[ωB97M(2) with measured sublimation enthalpies] the reaction Ir(acac)3(g) + 24 N2O(g) → Ir(s) + 15 CO2(g) + 21/2 H2(g) + 24 N2(g), acac: acetylacetonate (remark: the same calculation in ωB97M-V missed its lab check): ΔH_298K for the reaction = -69.83 eV
[ωB97M-V with measured sublimation enthalpies] reaction 1/2 [RhCl(PF3)2]2(g) + 1/4 Si2H6(g) → Rh(s) + 2 PF3(g) + 1/2 SiCl2(g) + 3/4 H2(g) (remark: this method missed its lab check): ΔH_298K for the reaction = 0.45 eV
[CCSD(T) with measured sublimation enthalpies] reaction Mo(N(CH3)2)4(g) + 4 (CH3)2NNH2(g) → Mo(s) + 4 CH3NCH2(g) + 8 HCN(g) + 14 H2(g): ΔH_298K for the reaction = 9.45 eV
[ωB97M-V with measured sublimation enthalpies and rev-vdW-DF2's formation energy of the solid] reaction Co(acac)3(g) + 13/2 SiH2Cl2(g) → CoSi2(s) + 9/2 SiCl2(g) + 9/2 C2H2(g) + 6 CO(g) + 21/2 H2(g) + 4 HCl(g), acac: acetylacetonate (remark: this method missed its lab check): ΔH_298K for the reaction = 24.39 eV
[ωB97M(2) with measured sublimation enthalpies and rev-vdW-DF2's formation energy of the solid] the reaction Rh(CH2CHCH2)3(g) + AlI3(g) + 3/2 H2(g) → RhAl(s) + 3 CH3CHCH2(g) + 3/2 I2(g) (remark: the same calculation in ωB97M-V missed its lab check): ΔH_298K for the reaction = -0.72 eV
[ωB97M(2) with measured sublimation enthalpies and rev-vdW-DF2's formation energy of the solid] reaction Ni(acac)2(g) + 2 SiH3Cl(g) → NiSi2(s) + 2 CH3C(O)CHCCH2(g) + H2(g) + 2 HCl(g) + 2 H2O(g), acac: acetylacetonate (remark: the same calculation in ωB97M-V missed its lab check): ΔH_298K for the reaction = 3.75 eV
[ωB97M-V with measured sublimation enthalpies] reaction Ru(MeCp)2(g) + 17/2 CH3OH(g) → Ru(s) + 17/2 CO(g) + 12 CH4(g) (remark: this method missed its lab check): ΔH_298K for the reaction = -2.93 eV
[ωB97M(2) with measured sublimation enthalpies and rev-vdW-DF2's formation energy of the solid] reaction 7 Al(CH3CH(CH2)CH3)3(g) + Ti(N(CH3)2)4(g) → Al3Ti(s) + 4 Al(CH3CH(CH2)CH3)2(N(CH3)2)(g) + 13/2 CH3CH(CH3)CH3(g) + 13/2 CH3C(CH2)CH3(g) (remark: the same calculation in ωB97M-V missed its lab check): ΔH_298K for the reaction = -1.39 eV